HoSbZr (101) surface in I4/mmm, half a plane of Ho termination above Sb by r2SCAN+rVV10 => vacuum work function 3.56 eV
IrSi₂Sr (010) surface in Cmcm, Si termination above Si by DFT (r2SCAN) => vacuum work function 5.28 eV